{"formula": "Si-site C near the boundary between SiO₂ and polar-face 4H-SiC", "case": "amorphous SiO₂ on 4H-SiC(0001̄) (C face), interface no. 2, 1.3 Å from the interface into the SiO₂, site with 4 O nearest neighbours", "xc": "HSE06", "remark": "one site in one model; a metastable level; includes a wider rearrangement of the stack; involves a charge that breaks a bond of the interface's own; this method missed its lab check", "(-1/-2) charge transition level above the VBM of 4H-SiC [eV]": 2.41, "depth of the -1/-2 charge transition level below the conduction band edge of 4H-SiC [eV]": 0.73, "-1/-2 CTL referenced to the VBM of amorphous SiO₂ [eV]": 4.70, "E_C − E_t (-1/-2, a-SiO₂) [eV]": 2.77}